Simulation summary

| Formula | Space group | System | Theory | Quasiparticle weight Z at the Fermi level by G0W0 from PBEsol | Narrowing of the bands at the Fermi level by G0W0 from PBEsol [%] | Occupied bandwidth by G0W0 from PBEsol [eV] |
|---|---|---|---|---|---|---|
| Ca4 Se3 | R-3m, No. 166 | start: PBEsol | G₀W₀@PBEsol | 0.615 | -30 | 2.10 |
| B11 TiCu | - | start: PBEsol | G₀W₀@PBEsol | 0.66 | -6 | 8.28 |